Calculated properties

monoclinic In1 Nb2 S4 Sc1 Se4 (Cm, #8), two-dimensional crystal, 2-layer-thick film by r2SCAN+rVV10 => mean density of states in a window of roughly ±0.2 eV centred on EF 0.118 states/eV per atom
hcp Pt (P63/mmc), (11-20) surface, 8.3 Å film by revPBE => mean density of states in a window of roughly ±0.2 eV centred on EF 2.140 states/eV per atom
ThGeTe (I4/mmm) by r²SCAN (remark: doubtful) => mean density of states in a window of roughly ±0.2 eV centred on EF 0.137 states/eV per atom
rhombohedral C1 Hf1 N3 Ti3(11-20) surface (R3m, #160), 7.7 Å slab by GGA-PBE => mean density of states in a window of roughly ±0.2 eV centred on EF 0.397 states/eV per atom
monoclinic Ge1 Hf1 Si3 Ti1 (C2, #5) by r2SCAN+D3(BJ)-ATM => mean density of states in a window of roughly ±0.2 eV centred on EF 0.312 states/eV per atom
tetragonal Fe1 Ni1 Si2 Y1 (I-4m2, #119) by GGA-PBE => mean density of states in a window of roughly ±0.2 eV centred on EF 0.590 states/eV per atom
β-MgPd3 (Pm-3m), (111) surface, 6.8 Å film by GGA-PBEsol => mean density of states in a window of roughly ±0.2 eV centred on EF 1.121 states/eV per atom
monoclinic Al5 In2(100) surface (C2/m, #12), 8.9 Å slab by GGA-PBE (remark: doubtful) => mean density of states in a window of roughly ±0.2 eV centred on EF 0.423 states/eV per atom
PdAu (P4/nmm), (100) surface, 5.7 Å film by revPBE => mean density of states in a window of roughly ±0.2 eV centred on EF 1.175 states/eV per atom
hexagonal C2 Si1 W1(11-20) surface (P6_3mc, #186), 4.6 Å slab by GGA-PBEsol => mean density of states in a window of roughly ±0.2 eV centred on EF 0.244 states/eV per atom
TaNbC2 (R-3m), (11-20) surface, 9.4 Å film by DFT-LDA => mean density of states in a window of roughly ±0.2 eV centred on EF 0.396 states/eV per atom
PdPtSn8 (C222) by GGA-PBEsol => mean density of states in a window of roughly ±0.2 eV centred on EF 0.347 states/eV per atom